Computed values

When an In vacancy near the interface of Al2O3 on cation-terminated In0.5Ga0.5As(001) (6.4 Å into the In0.5Ga0.5As from interface 2, the lower cation-terminated (001) face of In0.5Ga0.5As against Al2O3, at a site bonded to 4 As) is calculated with HSE06 (remark: one site in one model; one charge is only metastable; this method missed its lab check), the transition level above valence band of In0.5Ga0.5As (-2/-3) is 0.71 eV, the transition level below conduction band of In0.5Ga0.5As (-2/-3) is -0.19 eV, the transition level above valence band of amorphous Al2O3 (-2/-3) is 2.60 eV and the transition level below conduction band of amorphous Al2O3 (-2/-3) is 2.84 eV.